HSE06-D3(BJ)//r²SCAN+rVV10 predicts that the reaction Al* + F* + Hdmae(g) → Al(dmae)* + HF(g) (dmae = 2-dimethylaminoethoxide) at the added Al atom (originally bonded to 5 F) on α-AlF$_{3}$(01-12) carrying one AlF$_{3}$ adspecies (in-plane supercell area: 1.92 nm2) (remark: not checked against measurements) has an energy of reaction for ligand uptake of -0.95 eV.